Calculated properties

## alpha-Si3N4 (P31c), interstitial He
DFT (r2SCAN) results
binding energy of one added He atom: -0.38 eV
volume that one added He atom takes up: 0.9 Å³
change of the cell's net moment with one He atom added: 0.00 μB

## ordered In<sub>1.5</sub>Al<sub>0.5</sub>S<sub>3</sub> (I4<sub>1</sub>/amd), Zn<sub>In</sub>
r2SCAN, against HSE06's band edges results
defect's donor level, below the conduction-band bottom: 1.42 eV

## Gd<sub>16</sub>Si<sub>7</sub>O<sub>36</sub>(AsO<sub>4</sub>) (P1)
DFT (r2SCAN) results
formation energy: -3.5 eV/atom

## X1-Tb<sub>2</sub>SiO<sub>5</sub>
hybrid DFT (HSE06) results
remark: 4f levels left out
theoretical band gap: 6.5 eV

## NaLiTe (Pnma)
DFT (r2SCAN) results
electronic permittivity by r2SCAN: 4.80

## olivine-type CaYGaO<sub>4</sub> (Pnma)
HSEsol results
formation energy: -3.0 eV/atom

## ZnSc3Ga5TiO15 (C2/m)
an optimally tuned hybrid with spin-orbit coupling results
theoretical band gap: 5.5 eV

## SrTiTeO<sub>6</sub> (P312)
DFT (r2SCAN) results
shear modulus: 47 GPa
Young's modulus: 123 GPa